First-principles data

Within GFN1-xTB (tight binding), In2AlP2As (space group I-4m2) is found to have a highest zone-centre vibration of the computed cell of 366.1 cm⁻¹.